Computed values

At the rSCAN level, monoclinic Pb3Cd3Se2STe3 in Cm, monoclinic (remark: doubtful: it includes the strain energy of another functional's geometry) shows a PbCdSeTe–PbCdSTe mixing energy (R3m endmembers as reference) of 0.789 meV atom⁻¹.